Task: estimate the DFT (PBEsol) result for IrFeCTe (Pmn2_1).
Answer: DOS within ~0.2 eV of E_F 0.590 states/eV per atom and largest atomic spin magnetic moment 1.303 Bohr magnetons

Q: What does PBE+rVV10L give for V2S3Te (P3m1) (in the unit cell of Mo2S3Te)?
A: The magnetic moment is 0.28 μ_B/atom.

Task: estimate the vdW-DF-C09 result for PtTe2 (platinum ditelluride) (P-3m1).
Answer: DOS within ~0.2 eV of E_F 0.435 states/eV per atom, average Fermi velocity 5.830 10⁵ m/s, VRH shear modulus G 30.05 GPa, VRH-averaged elastic modulus E 77.46 GPa, elastic stiffness coefficient c11 144.1 GPa and elastic stiffness coefficient c12 52.26 GPa

Task: estimate the DFT (PBEsol) result for HfCoNiSi2 (C2).
Answer: atomic volume 13.1 A^3/atom

Q: What does PBE+D3(BJ) give for W3MoSe3Te5 (Pm) (+0.8% uniaxial strain along [010])?
A: The atomic volume is 23.0 A^3/atom.

Q: What does PBE+U give for NiZnSn2O6 (R3)?
A: The unit-cell parameter a is 5.347 Å and the length of lattice vector c is 14.21 Å.

Q: What does DFT (PBEsol) give for LiSbSe2 (Cm)?
A: The atomic volume is 23.0 A^3/atom.

Task: estimate the GW (G₀W₀@PBE) result for KCdCl3 (Pm-3m).
Answer: theoretical band gap 3.58 eV

Task: estimate the DFT (PBEsol) result for BiFeO3 (bismuth ferrite) (C2/m) (remark: not the ground state).
Answer: unit-cell parameter a 17.27 Å, b 7.760 Å, length of lattice vector c 5.357 Å, ρ 9.124 g/cm3, average nearest-neighbor distance ⟨d_NN⟩ 2.015 Å and conventional unit cell angle β 107.9 degrees
Measurements on BiFeO3 (R3c) find a density of 8.4 g/cm³.

Q: What does DFT (r2SCAN) give for Ba2BiNbO6 (Amm2)?
A: The unit-cell parameter a is 8.287 Å, the b is 6.340 Å, the length of lattice vector c is 6.442 Å, the ρ is 6.599 g/cm3 and the average nearest-neighbor distance ⟨d_NN⟩ is 2.146 Å.

Q: What does MACE-MPA-0 (machine-learned potential) give for In2AlAs3 (I-4m2) (uniaxial [110] strain of -2%)?
A: The E_strain is 1.254 meV per atom and the uniaxial stress (+ tensile, − compressive) is -0.692 GPa.

Q: What does DFT (PBEsol) give for ZnTiO3 (zinc metatitanate) (Pna2_1) (+3% (001) biaxial strain)?
A: The theoretical band gap is 2.76 eV.
In experiments on unstrained ZnTiO3 (R-3), the band gap is 3.1 eV.

Task: estimate the DFT (PBE) result for Hf2Nb3N5 (R-3m) (pressurized to 20 GPa).
Answer: theoretical band gap 0.00 eV

Task: estimate the DFT (PBEsol) result for Si3CGe2 (P3m1) (+0.75% (0001) biaxial strain).
Answer: unit-cell parameter a 3.670 Å, length of lattice vector c 9.086 Å, ρ 3.785 g/cm3, average nearest-neighbor distance ⟨d_NN⟩ 2.158 Å, shortest bond length from C to its first coordination sphere 1.904 Å and maximum first-shell bond length around carbon 1.904 Å

Task: estimate the DFT (r2SCAN) result for Sn3SiGe4 (P-43m) (+0.8% (001) biaxial strain).
Answer: DOS within ~0.2 eV of E_F 0.015 states/eV per atom

Q: What does DFT (PBE) give for W2TiVO8 (Pmmm) (+5.4% shear strain between [010] and [001])?
A: The average nearest-neighbor distance ⟨d_NN⟩ is 1.983 Å, the shortest bond length from V to its first coordination sphere is 1.987 Å and the maximum first-shell bond length around vanadium is 1.997 Å.

Task: estimate the MACE-MPA-0 (machine-learned potential) result for spinel MgRh2O4 (+2% (111) biaxial strain).
Answer: E_strain 5.985 meV per atom and mean biaxial stress (tension positive) 4.180 GPa

Q: What does DFT (PBEsol) give for SiGe5P8 (Cc)?
A: The mean distance between the phosphorus site and the 3 closest atoms is 2.345 Å.

Q: What does DFT (r2SCAN) give for an atomically thin sheet of Pb2SSe (+2% in-plane uniaxial strain perpendicular to the shortest lattice vector, other dimensions fixed) (remark: doubtful)?
A: The conduction band minimum below the vacuum level is 2.75 eV.

Q: What does PET-OMAD-S (machine-learned potential) give for HfSe2 (P21/c) (+2% biaxial strain in the (100) plane)?
A: The atomic volume is 22.6 A^3/atom.

Task: estimate the DFT (r2SCAN) result for VCoSi (F-43m) (remark: doubtful).
Answer: hole effective mass (harmonic mean over directions) 0.730 mₑ

Q: What does GW (G₀W₀@PBE) give for Sr2ZrHfO6 (Fm-3m)?
A: The theoretical band gap is 5.07 eV.

Task: estimate the vdW-DF-C09 result for WMo3S7Se (P3m1) (+1% (0001) biaxial strain).
Answer: electron band mass 0.65 mₑ

Q: What does DFT (PBEsol) give for MnCoB2 (Pmn2_1) (uniaxial [100] strain of +1%)?
A: The DOS within ~0.2 eV of E_F is 0.511 states/eV per atom, the spin polarization P close to the Fermi level is -48.68 %, the largest atomic spin magnetic moment is 1.656 Bohr magnetons, the E_strain is 0.866 meV per atom and the uniaxial stress (+ tensile, − compressive) is 3.633 GPa.

Task: estimate the DFT (PBEsol) result for HfW2TiO8 (P2/m) (-1.2% biaxial strain in the (001) plane).
Answer: atomic volume 11.2 A^3/atom

Task: estimate the DFT (PBE) result for Ag3In3GaSb (Pm) (in the unit cell of Ag3In3SnSb).
Answer: theoretical band gap 0.00 eV

Q: What does DFT (PBE) give for PbGe5 (P3m1)?
A: The atomic volume is 26.9 A^3/atom.

Task: estimate the DFT (PBE) result for In2Ga2Sb3P (R3m) (+2% biaxial strain in the (0001) plane).
Answer: strain perpendicular to the (0001) plane -1.034 %

Task: estimate the PBE+U result for Cu4VMn3O8 (C2/m).
Answer: magnetic moment 0.88 μ_B/atom

Task: estimate the HSEsol result for an atomically thin sheet of Sn4S5Se3 (uniaxially strained in-plane by +0.5%, normal to a shortest lattice vector).
Answer: theoretical band gap 1.74 eV

Task: estimate the WC result for Li2I3 (R-3c).
Answer: atomic volume 29.2 A^3/atom

Q: What does DFT (r2SCAN) give for Ge4S2SeTe (Cm)?
A: The electron band mass is 0.24 mₑ.